Computed values

[DFT (LDA)] TiMoRuPt [Pmmm] (remark: doubtful: it includes the strain energy of another functional's geometry): E_f = -0.42 eV per atom
[HISS] MoPt [Pmma]: lowest optical phonon frequency at Γ (imaginary shown as negative) = 104.8 cm⁻¹
[DFT-r2SCAN] Mg2Cd2ZnSe5 [Imm2]: hole effective mass (harmonic mean over directions) = 0.432 m0
[DFT-PBEsol] Ba2IrAgC [P4/mmm]: density of states N(E) averaged over approximately EF ± 0.2 eV = 0.452 states/eV per atom, polycrystalline shear modulus in the Voigt-Reuss-Hill approximation = 26.87 GPa, aggregate Young's modulus Y (VRH) = 70.42 GPa, elastic stiffness constant C11 = 97.72 GPa, elastic stiffness constant C12 = 23.70 GPa, elastic stiffness constant C13 = 16.46 GPa
[WC] Sc3Co2Ga [P4/mmm], -2.4% uniaxial strain along [001]: calculated VBM–CBM gap = 0.00 eV
[rVV10] ZrHfS3Te [P3m1]: calculated VBM–CBM gap = 0.00 eV
[PET-MAD-S 1.6 (machine-learned potential)] MgCdPb2P4 [I-4]: bulk elastic modulus = 56 GPa
[optPBE-vdW] MgNbIrZn [F-43m] (remark: without LO-TO splitting): highest optical phonon frequency at Γ = 292 cm⁻¹
[DFT-PBEsol] MgZn2S2Te [P3m1]: Debye characteristic temperature from elastic data = 281.7 K
[DFT-HSE06] DyCu3Ga2 [P6/mmm]: calculated VBM–CBM gap = 0.00 eV
[PBE0] ZnHgTe2 [P3m1]: calculated VBM–CBM gap = 1.29 eV
[DFT-r2SCAN] TiAu2 [I4/mmm], +2.4% uniaxial strain along [100] (remark: without LO-TO splitting): highest optical phonon frequency at Γ = 220 cm⁻¹